Calculated properties

Within r²SCAN+U, EuBe13 in Fm-3c is found to have an average spin moment per Eu atom including induced moments of 7.13 μ_B.
triclinic H$_{6}$IrNa$_{2}$O$_{6}$ in P-1 was studied in r²SCAN+rVV10, where its average spin moment per Ir atom including induced moments equals 1 μ_B.
orthorhombic FePrSi$_{2}$ in Cmcm was studied in r2SCAN (remark: With all its spins parallel, the crystal lies 9.0 meV per spin above this order in r2SCAN, which is far less than in the model. So its spins don't follow the model, and none of these values can be relied on), where its average spin moment per Fe atom including induced moments equals 2.09 μ_B.
Within r²SCAN+U, trigonal F$_{9}$Ni$_{2}$Rb$_{3}$Zn in P-3m1 is found to have an average spin moment per Ni atom including induced moments of 2 μ_B.
Within r2SCAN, tetragonal Mg$_{2}$Pt$_{3}$Ti in P4/mmm is found to have an average spin moment per Ti atom including induced moments of 0.64 μ_B.
Within r2SCAN, monoclinic P$_{4}$Ti in C2/c is found to have an average spin moment per Ti atom including induced moments of 0.93 μ_B.
Within r2SCAN, Hf4MnPd in P4/mmm is found to have an average spin moment per Mn atom including induced moments of 3.71 μ_B.
orthorhombic Ba$_{2}$GdInSe$_{5}$ in Cmc2$_{1}$ was studied in r²SCAN+rVV10, where its average spin moment per Gd atom including induced moments equals 7 μ_B.
tetragonal Rh$_{5}$VZn$_{4}$ in P4/mmm was studied in r2SCAN, where its average spin moment per V atom including induced moments equals 0.87 μ_B.
trigonal Al$_{2}$EuSi$_{2}$ in P-3m1 was studied in r²SCAN+U, where its average spin moment per Eu atom including induced moments equals 7.01 μ_B.
Within r2SCAN, orthorhombic MnO$_{8}$PdSr$_{4}$ in Cmmm is found to have an average spin moment per Mn atom including induced moments of 3.1 μ_B.
Within r2SCAN, HfCoCuGa in F-43m is found to have an average spin moment per Co atom including induced moments of 1.29 μ_B.
triclinic C$_{24}$H$_{32}$CuN$_{4}$O$_{6}$ in P-1 was studied in r²SCAN+rVV10, where its average spin moment per Cu atom including induced moments equals 1 μ_B.
monoclinic Cl$_{4}$ORuTl in C2/m was studied in r2SCAN (remark: With all its spins parallel, the crystal lies 44 meV per spin above this order in r2SCAN+rVV10, which is far less than in the model. So its spins don't follow the model, and none of these values can be relied on), where its average spin moment per Ru atom including induced moments equals 1.13 μ_B.
Within r2SCAN, Ba2CuO3 in Immm is found to have an average spin moment per Cu atom including induced moments of 0.49 μ_B.
orthorhombic C$_{2}$Cr$_{2}$Sc in Fddd was studied in r2SCAN, where its average spin moment per Cr atom including induced moments equals 0.92 μ_B.
CoNa4O3 in Cc, #9 was studied in r²SCAN+U, where its average spin moment per Co atom including induced moments equals 3 μ_B.
Within r2SCAN, BaSrRhO3 in C2/m is found to have an average spin moment per Rh atom including induced moments of 0.99 μ_B.
monoclinic Cl$_{6}$Co$_{2}$KTl in C2/c was studied in r²SCAN+U+rVV10, where its average spin moment per Co atom including induced moments equals 3 μ_B.
Within r2SCAN, monoclinic F$_{5}$GdPb in C2/c is found to have an average spin moment per Gd atom including induced moments of 7 μ_B.
Y5CoTe4 in I4/m was studied in r2SCAN, where its average spin moment per Co atom including induced moments equals 0.69 μ_B.
orthorhombic MoO$_{7}$Sc$_{3}$ in C222$_{1}$ was studied in r²SCAN+U, where its average spin moment per Mo atom including induced moments equals 1 μ_B.
Within r2SCAN, tetragonal Br$_{2}$Ca$_{3}$Cu$_{2}$O$_{4}$ in I4/mmm is found to have an average spin moment per Cu atom including induced moments of 0.59 μ_B.
BaNd2MnS5 in I4/mcm was studied in r2SCAN, where its average spin moment per Mn atom including induced moments equals 4.96 μ_B.
Within r2SCAN, triclinic Cu$_{6}$La$_{4}$MnS$_{10}$ in P-1 is found to have an average spin moment per Mn atom including induced moments of 5 μ_B.
Ba5Ru2O9Br2 in P63/mmc was studied in r2SCAN (remark: With all its spins parallel, the crystal lies 304 meV per spin above this order in r2SCAN, which is far more than in the model. So its spins don't follow the model, and none of these values can be relied on), where its average spin moment per Ru atom including induced moments equals 2.9 μ_B.
Within r²SCAN+rVV10, triclinic C$_{10}$H$_{14}$MnN$_{8}$O$_{2}$ in P-1 is found to have an average spin moment per Mn atom including induced moments of 5 μ_B.
monoclinic sodium ferrate(V) in P2/c was studied in r2SCAN, where its average spin moment per Fe atom including induced moments equals 2.97 μ_B.
orthorhombic NiO$_{4}$SiZn in Cmcm was studied in r²SCAN+U, where its average spin moment per Ni atom including induced moments equals 2 μ_B.
Within r2SCAN, monoclinic MnN$_{6}$P$_{2}$Pa in C2/c is found to have an average spin moment per Mn atom including induced moments of 3.91 μ_B.
triclinic CoF$_{12}$Ta$_{2}$ in P-1 was studied in r²SCAN+U+rVV10, where its average spin moment per Co atom including induced moments equals 3 μ_B.
monoclinic F$_{5}$NiSr in P2$_{1}$/c was studied in r²SCAN+U, where its average spin moment per Ni atom including induced moments equals 1 μ_B.